Simulation summary

gaseous SiMe3(iPr) / PBE0-D3(BJ) / shortest Si-C bond in the coordination sphere of the central atom: 1.877 Å / maximum centre–ligand Si–C bond distance: 1.893 Å / IAO partial charge of the central Si atom: 1.17 e / q(Si) of the central atom from Bader analysis: 2.83 e
Zr(NEtMe)4 adsorbed on bare bixbyite In2O3(111), molecularly adsorbed at 0.56 per nm² / r²SCAN+rVV10 (remark: not checked against measurements) / adsorbate binding energy Eb (more negative = stronger binding): -3.32 eV
otherwise hydrogen-covered silicon (110) face, band of the symmetric N-H stretch of NH2 bonded to Si (one mode per cell) at the reacting site after the step NH3(g) → NH2* + H* (at two bonded surface atoms (bare Si and bare Si)), simulation cell of 1.3 nm² / PBEsol (remark: not checked against measurements; the product may have lower forms) / IR intensity per cell with the field normal to the surface: 0.9 km/mol
rutile SnO₂ [P4₂/mnm, #136], gallium incorporated on the tin sublattice neighboring antimony incorporated on the tin sublattice, charge 0, atom: Sb with 6 O at 1.98 to 2.03 Å, part of the defect / r²SCAN ΔSCF (remark: such values missed their lab check, which had only other elements) / Sb 3d core-level binding energy shift relative to substitutional Sb on the Sn site in charge state +1: -0.47 eV / initial-state Sb 3d binding-energy shift with respect to the Sb_Sn defect with charge +1: -0.47 eV / Sb 3d XPS shift due to final-state effects (referenced to antimony substituting for tin in the +1 charge state): 0.00 eV
gas-phase dissociative electron attachment e⁻ + RhCp(CNMe) → RhCp + CNMe⁻ (as loosely held pieces), CNMe: methyl isocyanide / PBE0-D3(BJ)//ωB97X-D3(BJ) (remark: not checked against measurements; a ground state's spin is unsure) / minimum energy thermochemically required for the reaction at 0 K: 2.31 eV
low-density a-InGaZnO₄ (ρ = 5.53 g/cm³), O atom (bonded to 1 In, 1 Ga and 1 Zn; to 1 In, 1 Ga and 2 Zn without the defect; 2.89 Å from the defect) at interstitial H (charge +1; as a hydroxyl; nearest metals Ga at 2.5 Å, In at 2.7 Å, In at 2.7 Å, In at 2.8 Å and Zn at 3.1 Å) / LAK on r²SCAN geometries (remark: such values missed their lab check; a learned potential made the glass) / ¹⁷O NMR quadrupolar coupling parameter C_Q: 3.60 MHz
zinc-blende CdS [F-43m], interstitial O / r²SCAN with HSE06 band edges (remark: a lower state may be missing; a charge may not be stable) / minimum stable charge state: -2 e
zinc-blende GaSb [F4̄3m, #216], cobalt incorporated on the gallium sublattice / r²SCAN+rVV10 with HSE06 band edges (remark: an unsure finite-size correction; spin-orbit coupling matters here, and is left out; less sure for a partly filled d or f shell; this method missed its lab check) / transition level ε(−1/0) measured from the VBM: 0.10 eV / transition level ε(−1/0) measured down from the CBM: 0.78 eV
gas-phase dissociative ionization e⁻ + ZrCl3(NMe2) → ZrCl3 + NMe2⁺ + 2 e⁻ / ωB97M-V//ωB97X-D3(BJ) (remark: not checked against measurements; a ground state's spin is unsure; the ion is taken intact, though it has a lower isomer) / minimum energy thermochemically required for the reaction at 0 K: 12.64 eV
L12 Ir₃Ta [Pm3̄m, #221] / PBEsol (remark: not checked against measurements) / ρλ at constant λ: 12.9 ×10⁻¹⁶ Ω m²
a-SiO₂ slab with 4.1 surface OH per nm², reaction [C2H3O2]* + Mo(CO)6 → [C2H3O2]Mo(CO)5* + CO at a full inhibitor layer of acetic acid (bound by AcOH + OH* → C2H3O2* + H2O; 3.4 per nm²), less one molecule per cell,, surface cell area 1.45 nm², p = 10 Pa / transition-state theory on ωB97M-V//r²SCAN+rVV10 (remark: not checked against measurements; one patch of a glass that a learned potential made; the slab has a lower form; with estimated vibrations) / log10(r_net / s⁻¹) per site at 150 °C, competing reactions neglected: -9.0 / log10(r_net / s⁻¹) per site at 250 °C, competing reactions neglected: -7.2 / log10(r_net / s⁻¹) per site at 350 °C, competing reactions neglected: -5.9
first transition state in the aqueous cleavage of the Ta-N bond of TaO(OH)2-NHTaO(OH)2 (a cluster model of the oxidised surface of a nitride of Ta) by F⁻, 3 further explicit waters, etchant at 1 mol/L, a path on which the metal first binds the new group; at this point: Ta-F forms and H transfer / ωB97M-V/SMD//B3LYP-D4 / Ta-N WBO (bond to leaving group): 0.44 / intrinsic atomic orbital (IAO) charge on the Ta center: 1.89 e / IAO-derived partial atomic charge on the N being displaced: -0.96 e / Wiberg index of the developing Ta···F bond: 0.06